zircon (ZrSiO4), F-for-O substitution next to a N-for-O substitution, charge -1, spin 1/2, about Cs symmetry, nucleus: Zr with 7 O at 2.15 to 2.32 Å and 1 F at 2.26 Å, with the most spin / r²SCAN on HSE06 geometries (remark: not checked against measurements; this charge is never the stable one) / ⁹¹Zr quadrupole coupling constant CQ -41.9 MHz
m-HfO2(001) between two Ti3AlC(001) contacts, added Y atom (bonded to 6 O at 2.16 to 2.46 Å and 1 Al at 3.41 Å; 2.9 Å into the monoclinic HfO2(001) from the electrode's outer plane) at Y on Hf's site (2.9 Å into the monoclinic HfO2(001) from the electrode's outer plane) in a stack / r²SCAN ΔSCF (remark: atoms' shifts narrowly missed their lab check; one small model of the interface; the stack's own moments are left out; a final state screened by an electron from the metal, up to 1 eV under the poorly screened one; the oxide's binding energies are probably too high) / Y 3d BE shift vs. YF3(g) (solid from EF, gas from E_vac) -8.30 eV
hexagonal GaN, Sr-for-Ga substitution, charge +1, spin 1, about Cs symmetry, nucleus: Ga with 4 N at 1.93 to 1.95 Å, 4.64 Å from the atom with the most spin, mean of 2 alike / PBEsol on HSE06 geometries (remark: rough, as it's sensitive to the k-mesh; the isotropic part lacks core polarization) / ⁶⁹Ga isotropic hyperfine coupling -7.06 MHz / b(⁶⁹Ga) (axial hf term, A∥ = a + 2b) 1.70 MHz
gaseous Zn(NiPr2), name: (diisopropylamido)zinc / binary-encounter-Bethe (BEB) theory on G0W0 levels//ωB97X-D3(BJ) (remark: this method missed its lab check) / peak total electron-impact ionisation cross-section 23.3 Å²
diamond cubic Si (Fd-3m), Pt on Si's site next to interstitial Na, charge 0, spin 1/2, about C1 symmetry, nucleus: Si with 1 Pt at 2.33 Å and 3 Si at 2.33 to 2.38 Å, 2.33 Å from the atom with the most spin / HSE (remark: the ground state is unsure; the isotropic part lacks core polarization) / smallest-magnitude principal value of the ²⁹Si hyperfine tensor -46.3 MHz / intermediate-magnitude principal value of the ²⁹Si hyperfine tensor -48.2 MHz / ²⁹Si A-tensor eigenvalue of greatest magnitude -98.1 MHz
migration of atomic sulfur into the Mo(321) stepped surface, 1.8 sulfur atoms per square nanometre, from its most stable site on the surface to its most stable site 2.15 to 4.3 Å down / RPBE on rescaled rev-vdW-DF2 geometries (remark: not checked against measurements; the saddle leads to a state with a displaced host atom) / energy barrier for the entire pathway, neglecting zero-point vibrational energy 6.54 eV
reaction Ru(CH2CHCH2)2(cod)* → Ru(cyclo[CCH2CH2CHCHCH2CH2CH])(CH2CHCH2)2* + H* on Ru(0001) precovered with 7.5 CO per nm², 1.59 nm² cell, cod: 1,5-cyclooctadiene / harmonic transition-state theory on rev-vdW-DF2 (remark: this method missed its lab check on clean surfaces' barriers; the barrier may be too high, as the path starts above the reactants' lowest state; may be too fast, as any rise to the separated fragments isn't counted) / log10 of the forward rate coefficient in s⁻¹ at 200 °C -1.7 / log10 of the forward rate coefficient in s⁻¹ at 300 °C 0.8 / log10 of the forward rate coefficient in s⁻¹ at 400 °C 2.6
transition-state structure for B diffusing into ZrSi2(021) (Si termination), axes c < a < b, 1.6 B atoms/nm², between its most stable site up to 2.58 Å deep and that 2.58 to 5.16 Å deep / rev-vdW-DF2 (remark: the saddle leads to a state with a displaced host atom) / ν⊥(B) (lower of two modes perpendicular to the path, fixed host) 445 cm⁻¹ / wavenumber ν̃ of the higher of two localised B modes across the path in a static lattice 532 cm⁻¹
OH-terminated amorphous HfO2 (6.7 OH nm⁻²), C atom (bonded to 2 H and 2 F) of intact adsorbed CH2F2, adsorbed at an areal density of 0.84/nm² / r²SCAN ΔSCF on r²SCAN+rVV10 geometries (remark: not checked against measurements; one small patch, and a learned potential made the glass) / initial-state ΔBE of C 1s (reference: C bonded to 2 H and 2 F in CH2F2 vapor) 0.21 eV
H atom transfer from adsorbed CH3C(CH)OH to the Al-terminated NiAl(100) surface, leaving CH3C(CH)O* / harmonic transition-state theory on rev-vdW-DF2 (remark: this method missed its lab check on barriers) / log10 of the forward rate coefficient in s⁻¹ at 200 °C 11.7 / log10 of the forward rate coefficient in s⁻¹ at 300 °C 11.9 / log10 of the forward rate coefficient in s⁻¹ at 400 °C 12.0 / log10 kb (s⁻¹ per site, unit coverages) at 300 °C -3.2
clean GaAs(110) surface, reaction NH3(g) → NH2* + H* (dissociative adsorption; NH2 goes to the Ga atom and H to the As atom) at two bonded surface atoms (bare Ga and bare As), slab model with a 1.35 nm² lateral cell / r²SCAN+rVV10 / net Bader charge of the reacting As atom at the saddle point -0.61 e / net Bader charge of the reacting Ga atom at the saddle point 0.99 e / net Bader charge of the reacting N atom at the saddle point -1.21 e / net Bader charge of the reacting H atom at the saddle point 0.10 e
amorphous HfO2 on monolayer WSe2, O atom (bonded to 3 Hf at 1.99 to 2.17 Å; 0.2 Å from the defect's centre; 6.2 Å into the amorphous HfO2 from the interface) at an O vacancy (charge +2; 6.4 Å into the amorphous HfO2 from the interface) in a stack / PBEsol ΔSCF on HSE06+D3(BJ) geometries (remark: atoms' shifts narrowly missed their lab check; one small model of the interface; includes a wider rearrangement of the stack; an unsure alignment; atoms move off their sites; the defect has rebonded away from its first site) / defect-induced shift in the O 1s binding energy of the same atom 0.33 eV / initial-state contribution to the O 1s core-level shift relative to the same atom without the defect 0.28 eV / contribution of final-state screening to the oxygen 1s XPS shift compared with the same atom without the defect 0.05 eV